DFT results

Formula  Symmetry  Method  Computed difference between the direct and fundamental band gaps (G0W0+SOC) [eV]
Na3GeTe3  #14  G₀W₀@r2SCAN (with r2SCAN's spin-orbit coupling added)  0.00
zircon-type hafnium silicate  -  G₀W₀@r2SCAN (with r2SCAN's spin-orbit coupling added)  0.38
Sc2Ti2O7  #12  G₀W₀@r2SCAN  0.11
Lu4Hf3O12  P-1  G₀W₀@r2SCAN (with r2SCAN's spin-orbit coupling added)  0.03
chalcopyrite silver gallium sulfide  #122  G₀W₀@r2SCAN (with r2SCAN's spin-orbit coupling added)  0.00
germanium ditelluride  #122  G₀W₀@r2SCAN (with r2SCAN's spin-orbit coupling added)  0.65
LiGeTe2  #2  G₀W₀@r2SCAN (with r2SCAN's spin-orbit coupling added)  0.28
TiSnO4  #65  G₀W₀@r2SCAN (with r2SCAN's spin-orbit coupling added)  0.00
orthorhombic bismuth tantalate  -  G₀W₀@r2SCAN (with r2SCAN's spin-orbit coupling added)  0.00
AgAlSeS  Cc  G₀W₀@r2SCAN (with r2SCAN's spin-orbit coupling added)  0.00
calcium scandate  #62  G₀W₀@r2SCAN  0.00
Ba2Sc2O5  #55  G₀W₀@r2SCAN (with r2SCAN's spin-orbit coupling added)  0.13
Lu2WO6  #13  G₀W₀@r2SCAN (with r2SCAN's spin-orbit coupling added)  0.00
rhenium ditelluride  #2  G₀W₀@r2SCAN (with r2SCAN's spin-orbit coupling added)  0.35